{"compound": "B2 RbCl", "system": "+1.2% uniaxial strain along [110]", "method": "HSE06@PBE", "calculated band gap [eV]": 6.40, "observed": "unstrained RbCl (rocksalt, Fm-3m): band gap = 8.2 eV (80 K, direct, Γ15(3/2)-Γ1 interband threshold, optical absorption)"}
{"compound": "VBrCl", "space_group": "Cm", "system": "-0.5% uniaxial strain along [100]", "method": "optB88-vdW", "remark": "doubtful: the k-points may have missed a band edge, or a crossing of bands", "calculated band gap [eV]": 1.28}
{"compound": "Ge2TeSe", "system": "isolated sheet, -1% uniaxial strain along a shortest lattice vector", "method": "RPBE", "calculated band gap [eV]": 0.86}
{"compound": "ScB3O6", "space_group": "C2", "method": "DFT-r2SCAN", "calculated band gap [eV]": 4.79}
{"compound": "SrTi2SnO6", "space_group": "P4/mmm", "method": "DFT-r2SCAN", "calculated band gap [eV]": 1.80}
{"compound": "PtCuAl4", "space_group": "P4/mmm", "system": "at 4 GPa", "method": "DFT-PBE", "calculated band gap [eV]": 0.00}
{"compound": "BaLaGaO4", "space_group": "I4mm", "system": "+3% uniaxial strain along [001], other dimensions held", "method": "DFT-PBEsol", "calculated band gap [eV]": 2.77}
{"compound": "HfTiO4", "space_group": "Pc", "system": "+1.5% uniaxial strain along [001], other dimensions held", "method": "DFT-HSE06", "calculated band gap [eV]": 4.76, "observed": "HfTiO4 (orthorhombic, Pbcn): optical gap = 3.42 eV (film, annealed, indirect allowed transition, XPS Hf:Ti 0.38:0.62, optical absorption)"}